DFT results

1. amorphous In-Ga-Zn oxide (In:Ga:Zn = 1:2:1), In atom (neighbours O at 2.08, 2.11, 2.12, 2.16 and 2.17 Å; nearest metal Ga at 3.16 Å; 4.88 Å from the defect) at an O vacancy holding one H (charge 0; as H on metal; the missing O was bonded to 1 In and 2 Zn; nearest metals Zn at 1.8 Å, Zn at 1.8 Å, In at 2.6 Å, Ga at 3.3 Å and Ga at 3.7 Å): LAK on r2SCAN geometries (remark: a learned potential made the glass; this form is never the stable one in HSE06) Ns↑ − Ns↓ in the atom's PAW sphere 0.002 electrons, p-electron spin moment of the atom within its PAW sphere 0.002 electrons, local d spin magnetization in the PAW sphere 0.001 electrons